At the MACE-MPA-0 (machine-learned potential) level, Si substituting for Al (next to 4 Co and 4 Ni) in CoNi3Al2 in P4mm (1 in 8) shows an energy of substitution of -0.4 eV. At the SG4 level, intermetallic MgPd2Zn in P4/mmm shows a mean atomic volume of 14 Å³/atom. According to PBEsol, the Cd_Pd defect (site 2 of 3) in Ba2Pd4SbBi3 in C222 (1 out of 12) has a density of electronic states g(E) within roughly 0.4 eV on either side of the Fermi level of 0.475 states/eV per atom. At the PBEsol+SOC level, the Eu_Sr defect (next to 2 Pd and 10 Sn) in intermetallic Sr2PdSn3 in Fmmm (with 25% europium) shows a density of electronic states g(E) within roughly 0.4 eV on either side of the Fermi level of 0.846 states/eV per atom, a total magnetization of the cell of 6.833 μ_B, a maximum local spin moment of 6.502 μ_B and a magnitude of the largest atomic orbital magnetic moment of 0.405 μ_B. At the r²SCAN level, the (11-20) facet of KRhF6 (potassium rhodium fluoride) in R-3 (slab thickness = 3.7 Å) shows a surface energy per unit area of 0.1 J/m2. At the r²SCAN+D3(BJ) level, TiPt3S3TeSe4 in Cm shows a computed bandgap of 0.0 eV. At the r²SCAN level, intermetallic Ca4Ga2Al in R-3m shows a heat of formation of -0.3 eV/atom. At the PBEsol+DMFT level, CoAu3Al6 in P3m1 shows a largest screened d-shell local moment in the paramagnetic phase of 0.074 μ_B and a largest unscreened (instantaneous) d-shell local moment of 1.300 μ_B.